the gas-phase dissociative ionization e⁻ + Ni(CO)(PMe3) → Ni(CO)⁺ + PMe3 + 2 e⁻ by PBE0-D3(BJ)//ωB97X-D3(BJ) (remark: not checked against measurements; the double hybrid and the other functionals disagree) -> 0 K thermochemical threshold energy 9.29 eV
amorphous form of InGaZnO4, O atom (bonded to 2 In and 1 Ga; 3.17 Å from the defect) at interstitial H (charge -1; as a hydroxyl; nearest metals Ga at 2.5 Å, Ga at 2.5 Å, Zn at 2.6 Å, Zn at 3.0 Å and In at 3.3 Å) by LAK on r2SCAN geometries (remark: such values missed their lab check; a learned potential made the glass; it may ionize in a larger cell; metals trap two of the electrons, and in HSE06 such forms are almost never as stable as charge +1; includes a lasting rearrangement of the glass) -> ¹⁷O quadrupole coupling C_Q (eQV_zz/h) 5.23 MHz
Ru(dmpd)2 adsorbed on Ru(0001), dmpd: 2,4-dimethylpentadienyl by r2SCAN+rVV10//rev-vdW-DF2 (remark: the same calculation in rev-vdW-DF2 missed its lab check) -> adsorption energy (negative values indicate binding) -1.53 eV, energy of formation from Ru(s), CH4(g) and H2(g) 14.09 eV
pristine copper (111) substrate, O atom (in CO; bonded to C) of reacted COS (split into CO (on Cu) and S (on Cu)), coverage 1.14 per nm² by PBEsol ΔSCF on r2SCAN+rVV10 geometries (remark: not checked against measurements; other products may be lower) -> O 1s core-level shift (CLS) from O bound to C in gas-phase COS after conversion to the vacuum scale by adding the adsorbate-free surface's work function -4.01 eV
amorphous SiO2 with 4.1 OH/nm², reaction O-H* + CoCp2 → O-Co(C5H5)* + CpH (CoCp2 = bis(cyclopentadienyl)cobalt), 1.45 nm² cell by HSE06-D3(BJ)//r2SCAN+rVV10 (remark: not checked against measurements; its electronic state is in doubt; one patch of a glass that a learned potential made; other bonds change too; the slab has a lower form) -> overall reaction energy, separated reactants to separated products -0.08 eV, energy of desorption of the volatile product 0.51 eV
amorphous HfO2 with 6.7 OH/nm², reaction O-H* + Hf(MeCp)2Me2 → O-Hf(MeCp)2Me* + CH4 (Hf(MeCp)2Me2 = dimethylbis(methylcyclopentadienyl)hafnium), 1.19 nm² cell, gas at 10 Pa by transition-state theory on rev-vdW-DF2//r2SCAN+rVV10 (remark: this method missed its lab check on sticking probabilities; a higher saddle may lie on the way; an approximate top, which may be no true saddle; crowded by its periodic images; one patch of a glass that a learned potential made) -> Arrhenius activation energy of the reaction from the adsorbed state at 250 °C 0.81 eV, decadic logarithm of the rate coefficient in s⁻¹ for reaction out of the adsorbed state at 250 °C 3.3
delta-Ga, r2SCAN structure by PBEsol -> resistivity–mean free path product for transport along a, constant-λ approximation 10.6 ×10⁻¹⁶ Ω m², (ρ₀λ)_c, constant mean free path 9.99 ×10⁻¹⁶ Ω m², constant-mean-free-path ρλ (harmonic mean over the three principal axes) 10.4 ×10⁻¹⁶ Ω m²
amorphous Al2O3 with 7.2 OH/nm², reaction O-H* + HfCp2Me2 → O-Hf(C5H5)2Me* + CH4 (HfCp2Me2 = bis(cyclopentadienyl)dimethylhafnium), 1.11 nm² cell, gas at 10 Pa by transition-state theory on ωB97M-V//r2SCAN+rVV10 (remark: r2SCAN+rVV10 missed its lab check on sticking probabilities; includes a surface proton's move; one patch of a glass that a learned potential made; the slab has a lower form) -> log10 of the net rate per site in s⁻¹ at 150 °C, ignoring competing reactions 4.1, log10 of the net rate per site in s⁻¹ at 250 °C, ignoring competing reactions 3.4, log10 of the net rate per site in s⁻¹ at 350 °C, ignoring competing reactions 2.5, log10 of the net rate per site in s⁻¹ at 450 °C, ignoring competing reactions 1.8
orthorhombic Hf0.5Zr0.5O2(100) on amorphous SiO2, O atom (bonded to 2 Hf at 2.09 to 2.10 Å and 1 Zr at 2.21 Å; 0.3 Å from the defect's centre; 5.5 Å into the orthorhombic Hf0.5Zr0.5O2 from the interface) at an O vacancy (charge +2; 5.7 Å into the orthorhombic Hf0.5Zr0.5O2 from the interface) in a stack by r2SCAN ΔSCF on HSE06 geometries (remark: atoms' shifts narrowly missed their lab check; one small model of the interface; the alloy is an ordered stand-in; atoms move off their sites; the defect has rebonded away from its first site) -> core-level O 1s binding-energy shift (relative to the mean line inside the orthorhombic Hf0.5Zr0.5O2 without the defect) 0.48 eV
ZnTe (F-43m), antiphase boundary on (110), after sliding sideways from the ideal structure, under 3% tensile strain along the plane's normal, counting the work against that constant stress, repeated every 32 Å by HSE06 on r2SCAN geometries (remark: not checked against measurements) -> calculated band gap reduction 0.955 eV, valence band edge shift with respect to the perfect crystal 0.467 eV, conduction band minimum relative to that of the pristine bulk -0.488 eV, calculated bandgap of the fault-free crystal 2.004 eV
Si(100)-(2×1) with the dangling bond of every dimer atom saturated by one Cl, C atom (in C2H5; bonded to 2 H and C, and to Si of the surface) of reacted AlEt3 (split into C4H10AlCl (with Cl from the slab, with no bond to the surface) and C2H5 (on Si)), coverage 0.85 per nm² by r2SCAN ΔSCF on r2SCAN+rVV10 geometries (remark: its lab check passed, but had no case like this; other products may be lower) -> C 1s core-electron binding energy (CEBE) from the adsorbate-free substrate's vacuum level on a scale anchored to one measured line 288.97 eV
reaction SiC* → C* + Si* on Si-terminated tetragonal WSi2(112) by harmonic transition-state theory on RPBE//rev-vdW-DF2 (remark: the surface itself rearranges) -> log10 of the forward rate coefficient in s⁻¹ at 200 °C 1.4, log10 of the forward rate coefficient in s⁻¹ at 300 °C 3.4, log10 of the forward rate coefficient in s⁻¹ at 400 °C 4.8, log10 of the reverse rate coefficient in s⁻¹ per surface site at 300 °C, for unit coverages of the reacting species 9.2
m-phase ZrO2 (P21/c) containing lanthanum at 12.5% and niobium at 12.5% of all cations, stress-free, one quasi-random Zr24La4Nb4O64 cell by HSE06 -> average low-frequency dielectric constant at constant strain 26.7, minimum principal value of the static relative permittivity tensor at fixed strain 18.5, intermediate principal value of the clamped static dielectric tensor 24.3, highest principal static relative permittivity at constant strain 37.3
monoclinic ZrO2 (P21/c), Mg on Zr's site, charge 0, atom: Mg with 7 O at 2.04 to 2.36 Å, part of the defect by r2SCAN -> ground-state q_Bader(Mg) 1.71 e
Y3Ru (Pnma), r2SCAN structure, axes c < a < b by PBEsol -> areal ballistic conductance for transport normal to the (001) plane 0.218 ×10¹⁵ S/m², areal ballistic conductance for transport normal to the (100) plane 0.187 ×10¹⁵ S/m², areal ballistic conductance for transport normal to the (010) plane 0.224 ×10¹⁵ S/m², areal ballistic conductance for transport normal to the (110) plane 0.204 ×10¹⁵ S/m², areal ballistic conductance for transport normal to the (101) plane 0.206 ×10¹⁵ S/m², areal ballistic conductance for transport normal to the (011) plane 0.221 ×10¹⁵ S/m²
dissociation of adsorbed AlCl2 into adsorbed AlCl and Cl on the Al/Rh-terminated RhAl(110) surface by rev-vdW-DF2 -> TS Al···Cl distance (bond cleavage) 2.70 angstrom, abs(ν_imag) at the TS, rigid slab 88 cm⁻¹, net Bader charge of the adsorbate at the transition state 0.28 e, ZPVE correction to the forward barrier height -0.01 eV